[vdW-DF3-opt1] Ni5Cu4Bi2Sb (space group P3m1, no. 156), fixed Ni5Cu4Sn2Sb cell: computed E_gap = 0.00 eV
[hybrid DFT (HSE06)] Hf2InP (space group P63/mmc, no. 194), ε_biax = +1.5% in the (0001) plane: computed E_gap = 0.00 eV